{"compound": "monoclinic NbVAs4", "space_group": "Cm", "method": "PET-OMat-S (machine-learned potential)", "average volume per atom [A^3/atom]": 17.4}
{"compound": "tetragonal PtS (101) surface", "system": "12.1-Å-thick slab", "method": "HSE06@PBE", "IP [eV]": 6.14}
{"compound": "cubic ordered PbTe0.25Se0.75", "space_group": "Pm-3m", "method": "DFT (PBE)", "mixing enthalpy with respect to Fm-3m PbTe and Fm-3m PbSe [meV per atom]": 24.99}
{"compound": "Li3AlGa2S6", "space_group": "C2", "method": "PBE+D3(BJ)", "theoretical lowest direct band-gap energy E_dir [eV]": 1.662}
{"compound": "β-GaSe", "space_group": "P6_3/mmc", "system": "Ga_Se⁰ center, supercell of 32 atoms, under selenium-rich conditions", "method": "DFT-LDA", "remark": "doubtful: it includes the strain energy of another functional's geometry", "defect formation enthalpy ΔH_f [eV]": 3.87}
{"compound": "Hf3TiC4", "space_group": "Pm-3m", "system": "B substituting for C (next to 4 Hf and 2 Ti), 1 in 16", "method": "DFT (PBEsol)", "mean density of states in a window of roughly ±0.4 eV centred on E_F [states/eV per atom]": 0.171}
{"compound": "Ga5As2Sb3", "system": "(100) film, about 8 Å thick ({110} on the underlying cubic axes), with P for the outermost As", "method": "HSE06 hybrid DFT", "IP [eV]": 5.16}
{"compound": "Ga2Al2P3As", "space_group": "Cm", "system": "(010) surface, 3.9 Å film", "method": "HSE06@PBE", "IP [eV]": 6.19}
{"compound": "GeSb2Te4", "space_group": "R3m", "system": "P substituting for Te (next to 3 Sb), 1 in 16", "method": "DFT-LDA", "theoretical energy of the lowest unoccupied state relative to the highest occupied state [eV]": 0.000}
{"compound": "orthorhombic ordered In0.8Ga0.2P (100) surface", "space_group": "Imm2", "system": "4.1-Å-thick slab", "method": "DFT (PBEsol)", "IP [eV]": 5.43}
{"compound": "TaWN2", "space_group": "P3m1", "system": "(11-20) surface, 4.5 Å film", "method": "DFT-LDA", "surface formation energy [J/m²]": 1.76}
{"compound": "ScAlN2", "space_group": "P4/mmm", "system": "neutral Al vacancy, 32-atom cell", "method": "DFT (PBEsol)", "average displacement of first-nearest-neighbor atoms away from the defect site [angstrom]": 0.211, "max. displacement of host atoms [angstrom]": 0.237}
{"compound": "theta-Al2O3 (100) surface", "system": "17.4-Å-thick slab", "lab value": "Al2O3 (amorphous): electron affinity = 3 eV", "method": "HSE06@PBE", "electron affinity [eV]": 2.25}
{"compound": "orthorhombic ZrPtSi (001) surface", "space_group": "Pnma", "system": "7.5-Å-thick slab", "method": "rev-vdW-DF2", "work function [eV]": 4.22}
{"compound": "Ag2CuAl2", "space_group": "Immm", "system": "(010) surface, 7.8 Å film", "method": "DFT-LDA", "mean density of states in a window of roughly ±0.2 eV centred on E_F [states/eV per atom]": 0.410}
{"compound": "trigonal SnGe4Si (11-20) surface", "space_group": "P3m1", "system": "hydrogen-terminated film, 8.3 Å thick", "method": "DFT-LDA", "theoretical lowest direct band-gap energy E_dir [eV]": 1.061}